DFT results

Task: estimate the HSE06 result for the (010) surface of CuGaSTe (Cc) (4.0 Å film).
Answer: ionization potential 5.99 eV

Task: estimate the optPBE-vdW result for the Ba2 Bi2 O2 Te3(010) surface (C2/m, #12) (film thickness 8.7 Å).
Answer: ionization potential 4.40 eV

Q: What does rev-vdW-DF2 give for a Se-on-S substitution (Se(S)) (next to 1 Mo and 2 W) in a sheet of Mo1 S2 Te2 W1 (on 1 of 12 sublattice sites) (remark: doubtful)?
A: The ionization potential is 4.63 eV.

Q: What does PBEsol give for a (010) slab of Sc₂InN₃ (scandium indium nitride) (C2/c, #15) (film thickness 14.4 Å)?
A: The ionization potential is 4.22 eV.